DFT results

Compound & Space group & System & Method & Remark & Result \\
\hline
zinc telluride & F$\bar{4}$3m & arsenic on the tellurium site (AsTe), q = -1, defect density 1×10²⁰ cm⁻³, without phonon-carrier scattering & HSE06 (partly with r²SCAN force constants) + T-matrix and Boltzmann transport & the same calculation in r2SCAN missed its lab check on dopants that give free carriers & κ$_L$ (300 K, defect mass perturbation only) 16.8 W/m-K \\
wurtzite ZnO & P63mc & K on Zn's site, charge -1, no free-carrier scattering, 1e20 defects/cm³, averaged over directions & PBEsol (partly with r²SCAN force constants) + T-matrix and Boltzmann transport & the same calculation in r2SCAN missed its lab check on dopants that give free carriers & κ$_L$ (300 K, defect mass perturbation only) 44.4 W/m-K \\
4H-silicon carbide & - & rhenium on the silicon site (ReSi), polytype 4H, Si h-site, defect charge +1, spin 2S = 2, no carrier-phonon scattering, orientational average & PBEsol (partly with r²SCAN force constants) + T-matrix and Boltzmann transport & the same calculation in r2SCAN missed its lab check on dopants that give free carriers; the defect's scattering is probably a little low; leaves out scattering by the defect's spin or reorientation; from a small supercell, whose images affect the defect strongly & κ$_{lat}$(300 K) at a defect concentration of 1×10¹⁷ cm⁻³ 417 W/m-K; κ$_{lat}$(300 K) at a defect concentration of 1×10¹⁸ cm⁻³ 377 W/m-K; κ$_L$ at 300 K with 1 × 10¹⁹ defects/cm³ 277 W/m-K; lattice thermal conductivity κ$_L$ (300 K, 1e20 defects/cm³) 127 W/m-K \\
indium gallium zinc oxide & R3m & sulfur on the oxygen site (SO), 1×10²⁰ cm⁻³ neutral defects on Ga1Zn3-coordinated oxygen sites of the ordered structure & r²SCAN + T-matrix and Boltzmann transport & this method missed its lab check; the real, disordered material conducts heat much less well & lattice thermal conductivity along the c axis at 300 K 16.1 W/m-K \\
beta-Ga2O3 & C2/m & interstitial As, charge +5, no free-carrier scattering, averaged over directions & PBEsol (partly with r²SCAN force constants) + T-matrix and Boltzmann transport & the same calculation in r2SCAN missed its lab check on dopants that give free carriers; the defect's scattering is probably a little low & κ$_{lat}$(300 K) at a defect concentration of 1×10¹⁷ cm⁻³ 16.9 W/m-K; κ$_{lat}$(300 K) at a defect concentration of 1×10¹⁸ cm⁻³ 16.8 W/m-K; κ$_L$ at 300 K with 1 × 10¹⁹ defects/cm³ 15.4 W/m-K; lattice thermal conductivity κ$_L$ (300 K, 1e20 defects/cm³) 10.3 W/m-K; lattice thermal conductivity κ$_L$ (300 K, 1e21 defects/cm³) 4.99 W/m-K \\
zinc-blende AlP & F-43m & interstitial Mg, charge +2, no free-carrier scattering, 1e20 defects/cm³ & HSE06 (partly with r²SCAN force constants) + T-matrix and Boltzmann transport & the same calculation in r2SCAN missed its lab check on dopants that give free carriers; the defect's scattering is probably a little low & lattice thermal conductivity at 300 K with a boundary scattering length of 20 nm 10.3 W/m-K; lattice thermal conductivity at 300 K with a boundary scattering length of 100 nm 21.3 W/m-K; lattice thermal conductivity at 300 K with a boundary scattering length of 1000 nm 41.1 W/m-K \\
2H-aluminum nitride & - & interstitial titanium (Ti$_{\mathrm{i}}$), q = +2, 2 unpaired e⁻, directional avg., excl. free-carrier scattering & r²SCAN + T-matrix and Boltzmann transport & this method missed its lab check on dopants that give free carriers; the defect's scattering is probably a little low; leaves out scattering by the defect's spin or reorientation & κ$_{lat}$(300 K) at a defect concentration of 1×10¹⁷ cm⁻³ 344 W/m-K; κ$_{lat}$(300 K) at a defect concentration of 1×10¹⁸ cm⁻³ 337 W/m-K; κ$_L$ at 300 K with 1 × 10¹⁹ defects/cm³ 286 W/m-K; lattice thermal conductivity κ$_L$ (300 K, 1e20 defects/cm³) 151 W/m-K; lattice thermal conductivity κ$_L$ (300 K, 1e21 defects/cm³) 53.5 W/m-K \\
sapphire (aluminum oxide) & - & vanadium on the aluminum site, neutral defect with 2 unpaired electrons, directionally averaged & HSE06 (partly with r²SCAN force constants) + T-matrix and Boltzmann transport & the same calculation in r2SCAN missed its lab check; leaves out scattering by the defect's spin or reorientation & κ$_{lat}$(300 K) at a defect concentration of 1×10¹⁷ cm⁻³ 37.3 W/m-K; κ$_{lat}$(300 K) at a defect concentration of 1×10¹⁸ cm⁻³ 37.3 W/m-K; κ$_L$ at 300 K with 1 × 10¹⁹ defects/cm³ 37.0 W/m-K; lattice thermal conductivity κ$_L$ (300 K, 1e20 defects/cm³) 34.6 W/m-K; lattice thermal conductivity κ$_L$ (300 K, 1e21 defects/cm³) 24.9 W/m-K \\
zinc-blende ZnSe & F-43m & As on Se's site, charge -1, no free-carrier scattering, 1e20 defects/cm³ & r²SCAN + T-matrix and Boltzmann transport & this method missed its lab check on dopants that give free carriers; the change in the bonds probably reaches beyond the atoms calculated & κ$_L$ (300 K, defect mass perturbation only) 18.2 W/m-K \\
zinc-blende BP & F-43m & interstitial Ti, charge +1, 3 unpaired electrons, no free-carrier scattering & PBEsol (partly with r²SCAN force constants) + T-matrix and Boltzmann transport & the same calculation in r2SCAN missed its lab check on dopants that give free carriers; leaves out scattering by the defect's spin or reorientation & κ$_{lat}$(300 K) at a defect concentration of 1×10¹⁷ cm⁻³ 494 W/m-K; κ$_{lat}$(300 K) at a defect concentration of 1×10¹⁸ cm⁻³ 481 W/m-K; κ$_L$ at 300 K with 1 × 10¹⁹ defects/cm³ 392 W/m-K; lattice thermal conductivity κ$_L$ (300 K, 1e20 defects/cm³) 191 W/m-K; lattice thermal conductivity κ$_L$ (300 K, 1e21 defects/cm³) 66.8 W/m-K \\